Simulation summary

[mTASK] Rb3TlCl4 (I4/mmm): mean electron mass = 0.73 electron masses
[DFT-HSE06] MgZnHg2S4 (Cm): mean electron mass = 0.15 electron masses
[HLE16] LiK2BiCl6 (R3) (remark: doubtful): mean electron mass = 2.16 electron masses
[r2SCAN+D3(BJ)] Y2HfTiN2O4 (C2): mean electron mass = 0.85 electron masses
[DFT-HSE06] ScZn3GaSe6 (R3m): mean electron mass = 0.16 electron masses
[DFT-r2SCAN] Sb2SO6 (C2/c): mean electron mass = 1.13 electron masses
[MGGAC] AlB5Sb5As (Pm): mean electron mass = 0.32 electron masses
[DFT (LDA)] NaLaRuH6 (F-43m): mean electron mass = 0.69 electron masses
[rVV10] SiSbSe3 (R-3) (remark: doubtful: the gap is so narrow that the bands may be inverted): mean electron mass = 0.11 electron masses
[DFT-PBEsol] CaZnPH (R-3m): mean electron mass = 0.42 electron masses
[rev-vdW-DF2] PbSi6C7 (I-4m2): mean electron mass = 0.33 electron masses
[r2SCAN+rVV10] PGaO2S (P4mm): mean electron mass = 0.22 electron masses
[DFT-r2SCAN] Be2Zn4S2TeSe3 (C2): mean electron mass = 0.20 electron masses
[DFT-HSE06] Hg3ZnSe4 (I-42m): mean electron mass = 0.03 electron masses
[DFT-PBEsol] Cu3TaS2Te2 (Cmm2): mean electron mass = 0.96 electron masses
[DFT-r2SCAN] ZnHgWO4 (Cc): mean electron mass = 0.71 electron masses
[vdW-DF-cx] KAlSiO4 (I-4): mean electron mass = 0.51 electron masses
[MS-PBEl] CsNa2As (R-3m): mean electron mass = 0.13 electron masses
[r2SCAN+SOC] SnHgS2 (P3m1) (remark: doubtful: it relaxed to a cell whose proportions differ from the given one's by over 8%): mean electron mass = 0.49 electron masses
[AM05] Ba4LiAg3P4 (Imm2) (remark: doubtful): mean electron mass = 0.43 electron masses
[DFT-r2SCAN] MgZn2SeTe2 (P3m1): mean electron mass = 0.16 electron masses
[DFT-r2SCAN] LaPbO2Br (I4mm): mean electron mass = 0.47 electron masses
[HLE16] In2H2O2SeS (Pm): mean electron mass = 0.35 electron masses
[WC] Rb3SeO4F (P-43m): mean electron mass = 0.61 electron masses